Simulation summary

Within DFT (PBEsol), a neutral W vacancy in WRu3Si2 (space group P4/mmm) (24-atom cell) is found to have a DOS near E_F (about ±0.4 eV) of 0.484 states/eV per atom.

Neutral v(Al) (next to 6 Al and 6 Ga) in Ga2Al3 (space group #166) (65 atoms per supercell) was studied in hybrid DFT (HSE06), where its DOS near E_F (about ±0.4 eV) equals 0.336 states/eV per atom.